First-principles data

Within r2SCAN, a near-interface Si dangling bond with three Si back-bonds at SiO₂/Si(001) in model 3 (0.8 Å into the Si from interface 2, total charge 0, reaction: Si• + HCl → Si-Cl + H) (remark: one path at one site in one model; the released atom ends up bonded, not free; may include a change elsewhere in the stack; not checked against measurements) is found to have a reverse energy barrier of 1.10 eV.

Within r2SCAN, an O atom (bonded to 2 In and 2 Ga; 2.41 Å from the defect) at an O vacancy (charge +2; the missing O was bonded to 1 In and 2 Ga; nearest metals Ga at 1.8 Å, In at 2.1 Å, Ga at 2.6 Å, Ga at 3.2 Å and In at 3.3 Å) in amorphous In-Ga-O with In:Ga = 1:2 (remark: not checked against measurements; a learned potential made the glass; includes a lasting rearrangement of the glass; without the cell's charged background, about 0.2 eV higher per unit of positive charge; with the core hole its sign may differ) is found to have an initial-state O 1s core-level binding energy shift relative to the O average in the defect-free film of 1.03 eV and a defect-induced initial-state shift in the O 1s binding energy of the same atom of 0.65 eV.

Within r2SCAN+rVV10 on r2SCAN geometries, an extra Ag atom in hydrogenated amorphous silicon carbonitride (SiCN:H) with 21% H (mean over cells' lowest sites) (remark: not checked against measurements; the glass is a bond-switching model; charge or spin leaves the guest in some cells; the guest binds to a flaw of the glass in some cells) is found to have a trap level E_t − E_v (+/0) of 1.34 eV.

Within HSE06 ΔSCF on r2SCAN+rVV10 geometries, an O atom (bonded to C, and to Ga of the surface) of intact adsorbed CoCp(CO)2 on bare GaN (10-10) substrate (adsorbed at an areal density of 1.01/nm²) (remark: its lab check passed, but had no case like this) is found to have an O 1s binding energy (referenced to the vacuum level of the adsorbate-free surface, calibrated to one measured line) of 536.71 eV.

A Zn atom (bonded to 4 O; 3.87 Å from the defect) at an O vacancy holding one H (charge -1; as H on metal; the missing O was bonded to 3 Ga; nearest metals Ga at 1.2 Å, Ga at 1.8 Å, Ga at 2.8 Å, Ga at 2.9 Å and Zn at 3.5 Å) in amorphous Ga-Zn-O with Ga:Zn = 2:1 was studied in r2SCAN (remark: such values missed their lab check; a learned potential made the glass; metals trap two of the electrons), where its ⁶⁷Zn quadrupolar coupling constant C_Q equals -22.8 MHz and its quadrupolar asymmetry equals 0.45.

Within r2SCAN+rVV10, a free-standing (111) film of 6 cation layers cut from polar orthorhombic (Pca21) HfO2 (polar axis c, with 1 × (OH⁻ added on the positive face and H⁺ added on the negative face), doped with 2 Gd for Hf and 1 O vacancy per 45 Å² cell, dopants in the middle layers) (remark: not checked against measurements; the doped film is only metastable) is found to have a mean change on doping in the bond vectors of cation layer 1, counted from the polarization's positive face of 0.03 angstrom, a mean change on doping in the bond vectors of cation layer 2, counted from the polarization's positive face of 0.13 angstrom, a mean change on doping in the bond vectors of cation layer 3, counted from the polarization's positive face of 0.62 angstrom, a mean change on doping in the bond vectors of cation layer 4, counted from the polarization's positive face of 0.67 angstrom, a mean change on doping in the bond vectors of cation layer 5, counted from the polarization's positive face of 0.27 angstrom and a mean change on doping in the bond vectors of cation layer 6, counted from the polarization's positive face of 0.08 angstrom.

Within rev-vdW-DF2 on r2SCAN+rVV10 geometries, one S atom on free-standing monolayer h-BN with a single B vacancy (remark: r2SCAN+rVV10 missed the one such barrier measured; only between two bound sites, not for getting free; leaving the opening costs more; partly strain, at r2SCAN+rVV10's lattice constant) is found to have an energy barrier from its landing spot through the sheet to the opposite side of 2.62 eV.

zirconium disilicide (ZrSi₂) (Cmcm) (C49 (axes c < a < b), relaxed uniaxial tension in the [010] direction) was studied in r2SCAN, where its lateral strain ε_lat parallel to [100] at 1% axial extension equals -0.3 %, its lateral strain ε_lat parallel to [100] at 2.5% axial extension equals -0.6 %, its lateral strain ε_lat parallel to [100] at 5% axial extension equals -1.2 %, its lateral strain ε_lat parallel to [100] at 7.5% axial extension equals -1.8 %, its lateral strain ε_lat parallel to [100] at 10% axial extension equals -2.3 % and its lateral strain ε_lat parallel to [100] at 12.5% axial extension equals -2.7 %.